{"formula": "Si(100)-(2×1), with one F on each dimer atom", "case": "O atom (in C7H5CoO2; bonded to C, and to Si of the surface) of reacted CoCp(CO)2 (inserted into a surface Si-Si bond), coverage 0.85 per nm²", "xc": "r2SCAN+rVV10", "remark": "other products may be lower", "oxygen–carbon bond length [Å]": 1.38, "oxygen–silicon bond distance to the surface [Å]": 1.64, "height along the surface normal, measured from the adsorbate-free slab's topmost heavy atom [Å]": -0.5}
{"formula": "pristine Ru(0001)", "case": "reaction HfCp(NMe2)3 → C11H22HfN3* + H* (by C-H scission; HfCp(NMe2)3 = (cyclopentadienyl)tris(dimethylamido)hafnium) at a full inhibitor layer of benzaldehyde (bound by benzaldehyde → C7H5O* + ½ H2; 2.5 per nm²), less one molecule per cell,, 1.57 nm² cell", "xc": "r2SCAN+rVV10", "remark": "not checked against measurements; an unconfirmed saddle", "transition-state energy referenced to the reactants at infinite separation [eV]": -0.51, "activation energy from the adsorbed state [eV]": 0.69, "ΔETS, inhibited minus uninhibited surface, each at its best site [eV]": 2.55}
{"formula": "a single Rh adatom on Rh(111) with Ru in a quarter of its top layer", "xc": "transition-state theory on PBEsol", "remark": "not checked against measurements; the added element's arrangement is assumed", "hopping rate per path in the easiest direction at 25 °C [s⁻¹]": 19000, "hopping rate per path in the easiest direction at 100 °C [s⁻¹]": 810000, "hopping rate per path in the easiest direction at 250 °C [s⁻¹]": 5.8e+07, "hopping rate per path in the easiest direction at 400 °C [s⁻¹]": 6.2e+08}
{"formula": "amorphous InGaZnO4 (cooled at 270 K/ps)", "case": "O atom (bonded to 2 In, 1 Ga and 1 Zn; 3.45 Å from the defect) at an O vacancy (charge 0; the missing O was bonded to 2 In, 1 Ga and 1 Zn; nearest metals Ga at 1.6 Å, In at 1.9 Å, Zn at 2.0 Å, In at 2.3 Å and In at 3.6 Å)", "xc": "HSE06 on r2SCAN geometries", "remark": "such values missed their lab check; a learned potential made the glass", "¹⁷O NMR quadrupolar coupling parameter C_Q [MHz]": -0.87}
{"formula": "gaseous BCl2(dmp)", "case": "name: dichloro(3-dimethylaminopropyl)borane", "xc": "ωB97X-D3(BJ)", "C–B–N valence angle [degrees]": 100, "angle Cl-B-Cl [degrees]": 110, "smallest Cl–B–N valence angle [degrees]": 107, "∠(Cl–B–N)_max [degrees]": 109}
{"formula": "Si–Si bond scission by HF2⁻ in water for the silicon model cluster Si(SiH3)2(OH)–SiH3", "case": "4 further explicit waters, etchant at 1 mol/L, associative path", "xc": "r2SCAN-D4/SMD//B3LYP-D4", "remark": "this method missed its lab check; no saddle was found, so a constrained structure stands in for it", "ΔG(TS2, Si–Si cleavage) vs. separated reactants at 25 °C [kJ/mol]": 72.0}
{"formula": "bare Si0.5Ge0.5(100) in the p(2×2) buckled-dimer reconstruction", "case": "SiHCl3 adsorbed, 1.22 nm² cell", "xc": "optB88-vdW//r2SCAN+rVV10", "remark": "not checked against measurements; one random arrangement of the alloy", "ΔE_ads for the molecularly adsorbed state (negative = stable) [eV]": -0.51}
{"formula": "one Ru atom adsorbed on two epitaxial Ru monolayers constrained to the in-plane lattice of their Ir(111) substrate", "xc": "PBEsol", "remark": "the same calculation in r2SCAN+rVV10 missed its lab check on metal adatoms; the added element's arrangement is assumed", "adsorption energy referenced to the isolated gas-phase atom (negative if bound) [eV]": -6.468}